DFT results

Task: estimate the HSE06 on r2SCAN geometries result for a Zn atom (bonded to 4 O at 1.92 to 2.08 Å) in a-InGaZnO$_{4}$ (pristine, quenched model 3) (remark: such values missed their lab check; a learned potential made the glass).
Answer: C_Q(⁶⁷Zn) 25.2 MHz